We ran DFT-r2SCAN on Sr₂OF₂ [Cmmm] and found that its enthalpy of formation is -3.48 eV/atom.

We ran DFT-PBEsol on Co₄NiPtCu₂ [P2/m] and found that its enthalpy of formation is 0.10 eV/atom.

We ran LAK on HfTaN [Pm] (Pm order with 50% unlike pairs) (remark: doubtful: it includes the strain energy of another functional's geometry) and found that its enthalpy of formation is -1.13 eV/atom.

When klockmannite copper(II) selenide is calculated with DFT (LDA), the enthalpy of formation is -0.10 eV/atom. In the lab, it shows a formation enthalpy of -39.5 kJ/mol (298 K).

When Ga8As5Sb3 [Cm] is calculated with PET-OMat-S (machine-learned potential), the enthalpy of formation is -0.24 eV/atom.

We ran PET-MAD-S 1.6 (machine-learned potential) on Ta₂ZrC₃ [P3̄m1] and found that its enthalpy of formation is -0.87 eV/atom.

When NbHfP [Pnma] is calculated with SevenNet-l3i5 (machine-learned potential), the enthalpy of formation is -0.86 eV/atom.

We ran DFT-PBEsol on HfTiGe₂Si₂ [F222] and found that its enthalpy of formation is -0.55 eV/atom.

When a sheet of WSSe is calculated with PET-OMat-S (machine-learned potential), the enthalpy of formation is -0.69 eV/atom.

We ran DFT-PBE on Cs₂BrCl [P4/mmm] and found that its enthalpy of formation is -1.96 eV/atom.

We ran DFT (LDA) on WSnSe4 [P-6m2] and found that its enthalpy of formation is -0.20 eV/atom.

We ran DFT-r2SCAN on Ba₂InNbO₆ (barium indium niobate) [P4/mmm] (remark: doubtful: it includes the strain energy of another functional's geometry) and found that its enthalpy of formation is -2.82 eV/atom.